First-principles data

Calculations on Hf6Zn4CdSi [Cmmm] with r2SCAN yield a DOS within ~0.4 eV of E_F of 0.670 states/eV per atom, a VRH shear modulus G of 39.38 GPa, a Young's modulus E in the Hill approximation of 106.3 GPa, a polycrystalline Poisson's ratio ν (Hill average) of 0.349, a longitudinal wave velocity of the polycrystalline aggregate of 3.882 km/s and a speed of sound (shear waves, polycrystal) of 1.869 km/s.
With rSCAN, we obtain for Pb3Mg3SSe5 [P3m1] (+4.5% shear, axes [0001] and [1-100]) a calculated lowest direct band-gap energy E_dir of 1.282 eV.